Simulation summary

[r2SCAN+rVV10] a-Ge0.35Te0.34S0.31 (remark: a learned potential made the glass): harmonic c_V at 500 K = 0.308 kJ/(kg K), harmonic c_V at 600 K = 0.311 kJ/(kg K)